Calculated properties

| Compound | Space group | System | Functional | Result |
|---|---|---|---|---|
| SiAsS | P-1, #2 | +2.4% uniaxial strain along [100] | HSE06+D3 | calculated bandgap energy 1.9 eV |
| CsYIn<sub>2</sub>Br<sub>6</sub> | R3, #146 | on the lattice of CsLaIn2Br6 | evGW0@r2SCAN | calculated bandgap energy 5.5 eV |
| CaMgPO4F | C2/c | +2.25% shear strain between [100] and [010] | r2SCAN | calculated lowest direct bandgap 6.607 eV |
| BaIn<sub>2</sub> | Imma, #74 | - | MACE-MPA-0 (machine-learned potential) | V/N 33 Å3/atom |